{"formula": "RaAg2SiSe4", "sg": "I222", "xc": "PET-MAD-S 1.6 (machine-learned potential)", "remark": "doubtful: it relaxed to a cell whose proportions differ from the given one's by over 8%", "K_0 [GPa]": 43}
{"formula": "rock-salt InTe", "case": "As(In), x_As = 6.25%", "xc": "HSE06", "remark": "doubtful: this method may have relaxed the cell to another structure than the given one", "DOS within ~0.4 eV of E_F [states/eV per atom]": 0.387}
{"formula": "Zn8S5Se3", "sg": "Pmm2", "case": "Li substituting for Zn (site 4 of 5), 1 in 16", "xc": "r2SCAN", "lattice parameter a [Å]": 3.881, "lattice parameter b [Å]": 15.55, "unit-cell parameter c [Å]": 5.487, "mean distance between the dopant and its 4 nearest neighbours [Å]": 2.396, "atomic volume change ΔΩ/Ω_0 [%]": -0.027}
{"formula": "copper fluoride (CuF3)", "sg": "#12", "case": "2D sheet, 1L", "xc": "r2SCAN+D4", "highest spin moment of any atom [μ_B]": 1.205}